Computed values

When the sublimation 1/2 Zn2(C9H18NO)2(Et)2(s) → ZnC11H23NO(g) (C9H18NO has SMILES CC1(C)CCCC(C)(C)N1[O-]) (molecular crystal, sp. gr. P1̄, primitive cell with 1 formula unit, fully ordered model (real crystal disordered)) is calculated with PBE0-D4//rev-vdW-DF2 (remark: the same calculation in rev-vdW-DF2 missed its lab check on differences between like compounds), the static sublimation energy (no vibrations) is 122.4 kJ/mol and the sublimation enthalpy at 298 K is 119.1 kJ/mol.